Calculated properties

With r2SCAN, on the structure from HSE06, of the electrons alone, at long wavelengths, we obtain for Rb2CaMg(BO3)2 (P-3m1) a refractive index in r2SCAN of 1.696 and a birefringence in r2SCAN of 0.056.

With r2SCAN, on the structure from r2SCAN, of the electrons alone, at long wavelengths, we obtain for Na3Br3(ClO2)2 (C2/m) a refractive index in r2SCAN of 1.734 and a birefringence in r2SCAN of 0.390.

Calculations on Ca2(CN2)F2 (P2_1/m) with r2SCAN, on the structure from HSE06, of the electrons alone, at long wavelengths yield a refractive index in r2SCAN of 1.650 and a birefringence in r2SCAN of 0.263.

With r2SCAN, on the structure from HSE06, of the electrons alone, at long wavelengths, we obtain for HgBF4 (C2/m) a refractive index in r2SCAN of 1.547 and a birefringence in r2SCAN of 0.233.